DFT results

Crystal; System; Functional; out-of-plane kinetic energy of the bromine atom at 16.19 fs [eV]; out-of-plane kinetic energy of the bromine atom at 33.79 fs [eV]; out-of-plane kinetic energy of the bromine atom at 55.79 fs [eV]; out-of-plane kinetic energy of the bromine atom at 82.19 fs [eV]; out-of-plane kinetic energy of the bromine atom at 117.39 fs [eV]
Si(111) with one Si-H bond per outermost atom, of which 2.6 per nm² are converted to Si-Br; recoil ejection of Br from the surface, one trajectory with 4.817 eV imparted along the outward normal to the topmost atom, Br, held to the surface by 1 Br-Si bond, 1.15 nm² surface cell at 0 K; r²SCAN molecular dynamics; 3.95; 2.80; 1.76; 1.00; 0.68